DFT results

amorphous multicomponent oxide with In, Ga and Zn cations in a mole ratio of 5:1:3, In atom (bonded to 5 O; 3.00 Å from the defect) at interstitial H (charge -1; as a hydroxyl; nearest metals Zn at 2.7 Å, In at 2.8 Å, In at 2.8 Å, In at 2.8 Å and Zn at 2.9 Å)
functional: HSE06 on r²SCAN geometries
remark: such values missed their lab check, which had only other elements; a learned potential made the glass; it may ionize in a larger cell; metals trap two of the electrons, and in HSE06 such forms are almost never as stable as charge +1; includes a lasting rearrangement of the glass
nuclear quadrupole interaction constant C_Q(¹¹⁵In): -173 MHz

glassy InGaZnO<sub>4</sub>, In atom (bonded to 6 O; 3.54 Å from the defect) at an O vacancy (charge 0; the missing O was bonded to 2 In, 1 Ga and 1 Zn; nearest metals In at 1.8 Å, Zn at 1.9 Å, Ga at 2.2 Å, In at 2.7 Å and Zn at 3.2 Å)
functional: HSE06 on r²SCAN geometries
remark: such values missed their lab check, which had only other elements; a learned potential made the glass
nuclear quadrupole interaction constant C_Q(¹¹⁵In): -245 MHz

indium gallium oxide (amorphous, 1 In per 1 Ga), In atom (bonded to 6 O at 2.03 to 2.47 Å), quenched, defect-free, sample ID 3
functional: LAK on r²SCAN geometries
remark: such values missed their lab check, which had only other elements; a learned potential made the glass
nuclear quadrupole interaction constant C_Q(¹¹⁵In): 209 MHz

indium zinc oxide (amorphous, 1 In per 1 Zn), In atom (bonded to 5 O; 2.60 Å from the defect) at an O vacancy holding two H (charge +2; as one H on metal and a hydroxyl; the missing O was bonded to 3 In and 1 Zn; nearest metals Zn at 1.9 Å, In at 2.2 Å, In at 2.2 Å, In at 2.7 Å and Zn at 3.3 Å)
functional: HSE06 on r²SCAN geometries
remark: such values missed their lab check, which had only other elements; a learned potential made the glass; the structure isn't a minimum in HSE06
nuclear quadrupole interaction constant C_Q(¹¹⁵In): -160 MHz

amorphous multicomponent oxide with In, Ga and Zn cations in a mole ratio of 3:1:2, In atom (with a share of the trapped electrons; neighbours O at 2.14, 2.18 and 2.28 Å; nearest metal Zn at 2.88 Å; 1.65 Å from the defect) at an O vacancy (charge 0; the missing O was bonded to 1 In and 3 Zn; nearest metals In at 1.7 Å, Zn at 2.0 Å, Zn at 2.3 Å, Zn at 2.5 Å and Zn at 3.4 Å)
functional: LAK on r²SCAN geometries
remark: such values missed their lab check, which had only other elements; a learned potential made the glass; it may ionize in a larger cell
nuclear quadrupole interaction constant C_Q(¹¹⁵In): 300 MHz
EFG asymmetry parameter η: 0.65

amorphous multicomponent oxide with In, Ga and Zn cations in a mole ratio of 2:1:1, In atom (bonded to 6 O at 2.05 to 2.56 Å), quenched, defect-free, sample ID 2
functional: r²SCAN with semicore states
remark: such values missed their lab check, which had only other elements; a learned potential made the glass
nuclear quadrupole interaction constant C_Q(¹¹⁵In): 290 MHz

amorphous multicomponent oxide with In, Ga and Zn cations in a mole ratio of 4:2:3, In atom (bonded to 5 O at 2.02 to 2.61 Å), quenched, defect-free, sample ID 2
functional: LAK on r²SCAN geometries
remark: such values missed their lab check, which had only other elements; a learned potential made the glass
nuclear quadrupole interaction constant C_Q(¹¹⁵In): 205 MHz

amorphous In-Ga-Zn oxide (In:Ga:Zn = 4:1:1), In atom (bonded to 6 O; 3.68 Å from the defect) at an O vacancy (charge 0; the missing O was bonded to 3 In and 1 Zn; nearest metals Zn at 1.9 Å, In at 2.0 Å, In at 2.1 Å, In at 2.3 Å and In at 3.7 Å)
functional: r²SCAN
remark: such values missed their lab check, which had only other elements; a learned potential made the glass; it may ionize in a larger cell
nuclear quadrupole interaction constant C_Q(¹¹⁵In): 106 MHz
EFG asymmetry parameter η: 0.86

glassy In<sub>2</sub>O<sub>3</sub>, In atom (bonded to 5 O; 2.74 Å from the defect) at an O vacancy holding one H (charge +1; as H on metal; the missing O was bonded to 3 In; nearest metals In at 1.6 Å, In at 2.2 Å, In at 2.4 Å, In at 3.1 Å and In at 3.8 Å)
functional: LAK on r²SCAN geometries
remark: such values missed their lab check, which had only other elements; a learned potential made the glass; includes a lasting rearrangement of the glass
nuclear quadrupole interaction constant C_Q(¹¹⁵In): -140 MHz

amorphous multicomponent oxide with In, Ga and Zn cations in a mole ratio of 10:1:1, In atom (neighbours O at 2.02, 2.03 and 2.06 Å; H at 1.79 Å; nearest metal Ga at 3.37 Å; 1.79 Å from the defect) at an O vacancy holding one H (charge +1; as H on metal; the missing O was bonded to 3 In; nearest metals In at 1.8 Å, In at 2.2 Å, In at 2.3 Å, In at 3.2 Å and In at 3.6 Å)
functional: r²SCAN
remark: such values missed their lab check, which had only other elements; a learned potential made the glass
nuclear quadrupole interaction constant C_Q(¹¹⁵In): 64 MHz
EFG asymmetry parameter η: 0.47

indium zinc oxide (amorphous, 2 In per 1 Zn), In atom (bonded to 6 O; 3.88 Å from the defect) at an O vacancy holding two H (charge +2; as one H on metal and a hydroxyl; the missing O was bonded to 2 In and 2 Zn; nearest metals In at 2.0 Å, Zn at 2.1 Å, In at 2.7 Å, Zn at 3.3 Å and Zn at 3.4 Å)
functional: r²SCAN
remark: such values missed their lab check, which had only other elements; a learned potential made the glass
nuclear quadrupole interaction constant C_Q(¹¹⁵In): 286 MHz
EFG asymmetry parameter η: 0.59

amorphous multicomponent oxide with In, Ga and Zn cations in a mole ratio of 2:2:1, In atom (neighbours O at 2.07, 2.08, 2.09, 2.20 and 2.23 Å; nearest metal Ga at 2.95 Å; 3.64 Å from the defect) at interstitial H (charge +1; as a hydroxyl; nearest metals In at 2.4 Å, In at 2.6 Å, Ga at 2.7 Å, In at 3.1 Å and In at 3.3 Å)
functional: r²SCAN
remark: such values missed their lab check, which had only other elements; a learned potential made the glass; includes a lasting rearrangement of the glass
nuclear quadrupole interaction constant C_Q(¹¹⁵In): 188 MHz
EFG asymmetry parameter η: 0.74

amorphous In-Ga-Zn oxide (In:Ga:Zn = 1:2:1), In atom (bonded to 5 O; to 6 O without the defect; 3.71 Å from the defect) at an O vacancy holding one H (charge +1; as H on metal; the missing O was bonded to 3 In and 1 Ga; nearest metals In at 1.9 Å, In at 2.5 Å, In at 2.6 Å, Ga at 2.7 Å and Zn at 3.0 Å)
functional: LAK on r²SCAN geometries
remark: such values missed their lab check, which had only other elements; a learned potential made the glass; includes a lasting rearrangement of the glass
nuclear quadrupole interaction constant C_Q(¹¹⁵In): -214 MHz

indium gallium oxide (amorphous, 3 In per 1 Ga), In atom (bonded to 6 O; to 7 O without the defect; 3.25 Å from the defect) at an O vacancy holding one H (charge -1; as H on metal; the missing O was bonded to 2 In and 1 Ga; nearest metals In at 2.0 Å, In at 2.0 Å, In at 3.4 Å, In at 3.4 Å and In at 3.5 Å)
functional: HSE06 on r²SCAN geometries
remark: such values missed their lab check, which had only other elements; a learned potential made the glass; metals trap two of the electrons, and in HSE06 such forms are almost never as stable as charge +1
nuclear quadrupole interaction constant C_Q(¹¹⁵In): 166 MHz

indium zinc oxide (amorphous, 5 In per 1 Zn), In atom (bonded to 5 O and 1 H; to 6 O without the defect; 1.95 Å from the defect) at an O vacancy holding two H (charge +2; as one H on metal and a hydroxyl; the missing O was bonded to 4 In and 1 Zn; nearest metals Zn at 2.0 Å, In at 2.3 Å, In at 2.6 Å, In at 2.7 Å and In at 2.8 Å)
functional: HSE06 on r²SCAN geometries
remark: such values missed their lab check, which had only other elements; a learned potential made the glass
nuclear quadrupole interaction constant C_Q(¹¹⁵In): -109 MHz

amorphous In-Ga-Zn oxide (In:Ga:Zn = 2:3:1), In atom (bonded to 6 O; 3.04 Å from the defect) at interstitial H (charge -1; as a hydroxyl; nearest metals Zn at 2.5 Å, Ga at 2.6 Å, In at 2.8 Å, In at 2.9 Å and In at 3.0 Å)
functional: r²SCAN
remark: such values missed their lab check, which had only other elements; a learned potential made the glass; metals trap two of the electrons, and in HSE06 such forms are almost never as stable as charge +1; includes a lasting rearrangement of the glass
nuclear quadrupole interaction constant C_Q(¹¹⁵In): -197 MHz
EFG asymmetry parameter η: 0.80

amorphous multicomponent oxide with In, Ga and Zn cations in a mole ratio of 3:1:1, In atom (bonded to 5 O; to 6 O without the defect; 2.50 Å from the defect) at an O vacancy holding one H (charge +1; as H on metal; the missing O was bonded to 3 In and 1 Ga; nearest metals Ga at 2.0 Å, In at 2.3 Å, In at 2.4 Å, In at 2.5 Å and In at 2.9 Å)
functional: r²SCAN
remark: such values missed their lab check, which had only other elements; a learned potential made the glass
nuclear quadrupole interaction constant C_Q(¹¹⁵In): -198 MHz
EFG asymmetry parameter η: 0.41

amorphous In-Zn oxide (In:Zn = 1:2), In atom (bonded to 5 O and 1 H; to 6 O without the defect; 1.94 Å from the defect) at interstitial H (charge -1; as H on metal; nearest metals In at 1.9 Å, In at 1.9 Å, In at 3.1 Å, Zn at 3.1 Å and Zn at 3.2 Å)
functional: HSE06 on r²SCAN geometries
remark: such values missed their lab check, which had only other elements; a learned potential made the glass; usually not the lowest form at this charge
nuclear quadrupole interaction constant C_Q(¹¹⁵In): -314 MHz

indium gallium oxide (amorphous, 1 In per 2 Ga), In atom (bonded to 5 O; 3.90 Å from the defect) at an O vacancy (charge +2; the missing O was bonded to 1 In and 2 Ga; nearest metals In at 1.9 Å, Ga at 2.0 Å, Ga at 2.1 Å, In at 3.3 Å and In at 3.4 Å)
functional: r²SCAN
remark: such values missed their lab check, which had only other elements; a learned potential made the glass; includes a lasting rearrangement of the glass
nuclear quadrupole interaction constant C_Q(¹¹⁵In): 263 MHz
EFG asymmetry parameter η: 0.13

amorphous multicomponent oxide with In, Ga and Zn cations in a mole ratio of 1:1:2, In atom (bonded to 6 O; 2.61 Å from the defect) at interstitial H (charge +1; as a hydroxyl; nearest metals Zn at 2.6 Å, In at 2.6 Å, In at 2.8 Å, Zn at 2.8 Å and Ga at 3.0 Å)
functional: r²SCAN
remark: such values missed their lab check, which had only other elements; a learned potential made the glass
nuclear quadrupole interaction constant C_Q(¹¹⁵In): 127 MHz
EFG asymmetry parameter η: 0.25